1. M-type holmium tantalate, Mg_{Ho} defect: r²SCAN with HSE06 band edges ZPL energy for electron capture by the 0 charge state 4.84 eV, structural relaxation energy after a defect of charge 0 captures an electron 1.43 eV, ⟨ħω⟩ (e⁻ capture, initial q = 0) 44 meV, lower bound to the Huang-Rhys S factor for electron capture at a centre in charge state 0 32.6, classical barrier for nonradiative electron capture in the 0 charge state 2.03 eV, PL peak position for radiative electron capture by the 0 charge state 3.41 eV
2. Ba₂P₂TeO₉ (P1̄), Te_{Ba} defect, site multiplicity 2, Wyckoff letter i, coordinates 0.37, 0.81, 0.42: r²SCAN with HSE06 band edges E_ZPL (hole capture, initial charge +1) 2.59 eV
3. Ga₈As₇P (F4̄3m), Asᵢ defect: r²SCAN with HSE06 band edges E_ZPL (hole capture, initial charge -1) 0.94 eV, Franck–Condon shift for hole capture at charge -1 0.23 eV, average phonon energy for hole capture in charge state -1 25 meV, PL peak position for radiative hole capture by the -1 charge state 0.70 eV, emission bandwidth at 300 K for hole capture by a center of charge -1 0.27 eV
4. Nb2O5 (P1), C on O's site, site 1a at 0.44 0.32 0.56: r²SCAN with HSE06 band edges ZPL energy for electron capture by the +2 charge state 1.72 eV, structural relaxation energy after a defect of charge +2 captures an electron 1.21 eV, ⟨ħω⟩ (e⁻ capture, initial q = +2) 71 meV, lower bound to the Huang-Rhys S factor for electron capture at a centre in charge state +2 17.0, classical barrier for nonradiative electron capture in the +2 charge state 0.05 eV
5. barium metaniobate (Pbam), Nbᵢ defect: r²SCAN with HSE06 band edges (remark: further charges may be stable) E_ZPL (hole capture, initial charge +3) 2.99 eV, Franck–Condon shift for hole capture at charge +3 0.83 eV, average phonon energy for hole capture in charge state +3 68 meV, Huang–Rhys factor (lower bound) for hole capture in the +3 charge state 12.2, classical barrier for nonradiative hole capture in charge state +3 1.39 eV, PL peak position for radiative hole capture by the +3 charge state 2.16 eV
6. YVO4 (I41/amd), V on Y's site: r²SCAN with HSE06 band edges ZPL energy for electron capture by the +1 charge state 2.32 eV, structural relaxation energy after a defect of charge +1 captures an electron 0.79 eV, ⟨ħω⟩ (e⁻ capture, initial q = +1) 79 meV, lower bound to the Huang-Rhys S factor for electron capture at a centre in charge state +1 10.0, classical barrier for nonradiative electron capture in the +1 charge state 0.75 eV, PL peak position for radiative electron capture by the +1 charge state 1.54 eV
7. barium metatantalate (P3̄1m), W_{Ta} defect: r²SCAN with HSE06 band edges E_ZPL (hole capture, initial charge 0) 3.98 eV, Franck–Condon shift for hole capture at charge 0 1.05 eV, average phonon energy for hole capture in charge state 0 75 meV, Huang–Rhys factor (lower bound) for hole capture in the 0 charge state 14.1, classical barrier for nonradiative hole capture in charge state 0 2.03 eV, PL peak position for radiative hole capture by the 0 charge state 2.93 eV
8. Si₂(CN₂)N₂ (Aea2), Co_{C} defect: r²SCAN with HSE06 band edges E_ZPL (hole capture, initial charge -1) 3.11 eV, Franck–Condon shift for hole capture at charge -1 1.06 eV, average phonon energy for hole capture in charge state -1 55 meV, PL peak position for radiative hole capture by the -1 charge state 2.05 eV, emission bandwidth at 300 K for hole capture by a center of charge -1 0.64 eV
9. CdMoTeO6 (P-421m), interstitial O: r²SCAN+rVV10 with HSE06 band edges ZPL energy for electron capture by the -1 charge state 2.47 eV, structural relaxation energy after a defect of charge -1 captures an electron 1.67 eV, ⟨ħω⟩ (e⁻ capture, initial q = -1) 56 meV, lower bound to the Huang-Rhys S factor for electron capture at a centre in charge state -1 29.9, classical barrier for nonradiative electron capture in the -1 charge state 0.10 eV, PL peak position for radiative electron capture by the -1 charge state 0.81 eV
10. B-tantala, Pd_{Ta} defect: r²SCAN with HSE06 band edges E_ZPL (hole capture, initial charge -2) 2.76 eV, Franck–Condon shift for hole capture at charge -2 0.94 eV, average phonon energy for hole capture in charge state -2 73 meV, Huang–Rhys factor (lower bound) for hole capture in the -2 charge state 12.8, classical barrier for nonradiative hole capture in charge state -2 0.89 eV, PL peak position for radiative hole capture by the -2 charge state 1.82 eV
11. Ba₅Pt₂O₉ (P321), Hᵢ defect: r²SCAN with HSE06 band edges (remark: further charges may be stable) E_ZPL (hole capture, initial charge -1) 2.01 eV
12. zinc-blende gallium(III) arsenide (F4̄3m), Au_{Ga} defect: DD-RSH-CAM (remark: further charges may be stable) E_ZPL (hole capture, initial charge -2) 0.92 eV, PL peak position for radiative hole capture by the -2 charge state 0.78 eV